First-principles data

Crystal  Symmetry  Method  Single-axis rms displacement u_rms (Ba, 298 K) [angstrom]  Single-axis rms displacement u_rms (Rh, 298 K) [angstrom]  Single-axis rms displacement u_rms (Mo, 298 K) [angstrom]  Single-axis rms displacement u_rms (O, 298 K) [angstrom]
Ba3Rh2MoO9  P63/mmc  r2SCAN meta-GGA  0.084  0.055  0.056  0.085